Computed values

crystal & system & theory & remark & transition-state energy referenced to the reactants at infinite separation [eV] & activation energy from the adsorbed state [eV] & E_TS(inhibited) − E_TS(uninhibited), each at its best site [eV] \\
\hline
clean TiN(100) surface & reaction Y(MeCp)3 → Y(MeCp)2* + MeCp* (Y(MeCp)3 = tris(methylcyclopentadienyl)yttrium) at a full inhibitor layer of butanethiol (bound by BuSH → C4H9S* + ½ H2; 5.6 per nm²), less one molecule per cell,, 1.78 nm² cell & rev-vdW-DF2//r2SCAN+rVV10 & not checked against measurements; a surface atom is drawn up, over an unknown barrier; from a constrained structure, not a true saddle; its electronic state is in doubt; the reference layer relaxed to a lower form & 7.41 & 7.98 & 7.78 \\